compound, case, method, remark, log10 k_des (s⁻¹) at 200 °C, log10 k_des (s⁻¹) at 300 °C, log10 k_des (s⁻¹) at 400 °C
AlH2(dmap) adsorbed on Al-terminated θ-CuAl2(001), dmap: 1-dimethylamino-2-propoxide, detailed balance with unit sticking on r²SCAN+rVV10//rev-vdW-DF2, the same calculation in rev-vdW-DF2 missed its lab check on binding energies, -7.2, -2.6, 0.5
cyclo[C(CHCH2)CHCHCHCHCH] adsorbed on Ru(0001), -, detailed balance with unit sticking on optB88-vdW//rev-vdW-DF2, the same calculation in rev-vdW-DF2 missed its lab check on binding energies, -16.8, -10.5, -6.0
HCOOH adsorbate on Mo(110), -, detailed balance with unit sticking on optB88-vdW//rev-vdW-DF2, the same calculation in rev-vdW-DF2 missed its lab check on binding energies, -0.2, 2.9, 5.0
PH3 adsorbed on Ni/Si-terminated NiSi(111), -, detailed balance with unit sticking on rev-vdW-DF2, this method missed its lab check on binding energies, 8.1, 9.4, 10.3
AlH2Br adsorbed on the Al/Sc termination of Al3Sc(111), -, detailed balance with unit sticking on r²SCAN+rVV10//rev-vdW-DF2, "the same calculation in rev-vdW-DF2 missed its lab check on binding energies; some starts fell apart, so it may be short-lived", -3.2, 0.2, 2.6
AlH2(N(CH3)2) adsorbed on Al/Rh-terminated RhAl(110), -, detailed balance with unit sticking on RPBE//rev-vdW-DF2, the same calculation in rev-vdW-DF2 missed its lab check on binding energies, -10.2, -5.7, -2.5
SiHI3 on (131)-oriented C54 TiSi2 with a mixed Si/Ti terminating layer (crystal axes chosen so that a < b < c), -, detailed balance with unit sticking on rev-vdW-DF2, "this method missed its lab check on binding energies; an adsorbate has partly split; some starts fell apart, so it may be short-lived", -10.6, -5.9, -2.6
MoO2Br adsorbed on Mo/N-terminated β-Mo2N(001), -, detailed balance with unit sticking on RPBE//rev-vdW-DF2, the same calculation in rev-vdW-DF2 missed its lab check on binding energies, -21.4, -14.4, -9.4
HN(CH3)2 adsorbed on Al/Co-terminated CoAl(110), -, detailed balance with unit sticking on optB88-vdW//rev-vdW-DF2, the same calculation in rev-vdW-DF2 missed its lab check on binding energies, 6.6, 8.4, 9.6
MoCl4 adspecies on the Si termination of tetragonal MoSi2(112), -, detailed balance with unit sticking on r²SCAN+rVV10//rev-vdW-DF2, the same calculation in rev-vdW-DF2 missed its lab check on binding energies, -10.3, -5.5, -2.1
CH3CCH adsorbed on Si-terminated MnP-type RhSi(011) (axes b < a < c), -, detailed balance with unit sticking on RPBE//rev-vdW-DF2, the same calculation in rev-vdW-DF2 missed its lab check on binding energies, 4.8, 7.1, 8.6
Al(N(CH3)2)F2 adsorbed on Al/Ni-terminated NiAl(110), -, detailed balance with unit sticking on RPBE//rev-vdW-DF2, the same calculation in rev-vdW-DF2 missed its lab check on binding energies, 7.0, 9.0, 10.3